Calculated properties

formula, symmetry, system, functional, remark, result
nickel silicide (NiSi2), "Fm-3m, cubic", "dissolved Rh, rich limits from the elemental reference phases or the onset of spontaneous vacancy formation, neglecting secondary compound phases", DFT-r2SCAN, this method missed its lab check; may not be converged with the cell's size; this route is in doubt, "activation energy for Si-vacancy-mediated diffusion at equilibrium under Ni-rich conditions, referenced to the most stable site 1.95 eV; equilibrium activation energy for diffusion by the Si vacancy mechanism, relative to its most stable site (Si-rich limit) 2.56 eV"
rhodium silicide (RhSi), "Pnma, orthorhombic", "dissolved Na, rich limits from the elemental reference phases or the onset of spontaneous vacancy formation, neglecting secondary compound phases", PBEsol on r2SCAN geometries, the same calculation in r2SCAN missed its lab check; this route is in doubt, "activation energy for Si-vacancy-mediated diffusion at equilibrium under Rh-rich conditions, referenced to the most stable site 2.20 eV; equilibrium activation energy for diffusion by the Si vacancy mechanism, relative to its most stable site (Si-rich limit) 5.57 eV"